DFT results

| formula | symmetry | case | theory | remark | result |
|---|---|---|---|---|---|
| At2Br | C2 | two-dimensional crystal, 1 monolayer | DFT-LDA | - | reciprocal of the direction-averaged inverse hole effective mass 0.766 mₑ |
| BaCaB4F16 | C2/m | - | DFT (r2SCAN) | doubtful | reciprocal of the direction-averaged inverse hole effective mass 4.583 mₑ |
| Ba3BiAsS8 | P3m1 | - | MS1 | - | reciprocal of the direction-averaged inverse hole effective mass 1.019 mₑ |
| Sn2Ge6Se6TeS | Imm2 | - | BEEF-vdW | doubtful | reciprocal of the direction-averaged inverse hole effective mass 0.162 mₑ |
| Sr4Mg2BiP3 | Cm | - | DFT (PBEsol) | - | reciprocal of the direction-averaged inverse hole effective mass 0.320 mₑ; polycrystalline shear modulus in the Voigt-Reuss-Hill approximation 26.12 GPa; Hill Young's modulus EH 65.14 GPa; highest zone-center phonon frequency of the computed cell 316.1 cm⁻¹; energy of mixing ΔE_mix (reference states: Sr2MgBi2 and Sr2MgP2, both in space group Cmc21) 18.73 meV atom⁻¹; ν (Hill average) 0.247 |
| Li2PbF6 | P-31m | - | DFT (r2SCAN) | doubtful | reciprocal of the direction-averaged inverse hole effective mass 5.931 mₑ |
| CaYPS | R3m | - | hybrid DFT (HSE06) | - | reciprocal of the direction-averaged inverse hole effective mass 0.448 mₑ; polycrystalline shear modulus in the Voigt-Reuss-Hill approximation 49.40 GPa; Hill Young's modulus EH 119.9 GPa; elastic stiffness c11 137.5 GPa; elastic stiffness c12 35.87 GPa; elastic stiffness c13 39.96 GPa |
| UO2F2 | R-3m | two-dimensional crystal, thickness of 4 layers | SOGGA | - | reciprocal of the direction-averaged inverse hole effective mass 4.773 mₑ |
| Ba2CPNBr2 | Cm | - | DFT-LDA | - | reciprocal of the direction-averaged inverse hole effective mass 1.841 mₑ |
| Ba4Zn2PNAs2 | Pm | - | DFT (r2SCAN) | doubtful | reciprocal of the direction-averaged inverse hole effective mass 0.317 mₑ |
| InGaAl4Sb6 | Cm | - | DFT (r2SCAN) | - | reciprocal of the direction-averaged inverse hole effective mass 0.153 mₑ |
| V4Co4SiGe3 | P-43m | - | WC | doubtful | reciprocal of the direction-averaged inverse hole effective mass 1.401 mₑ |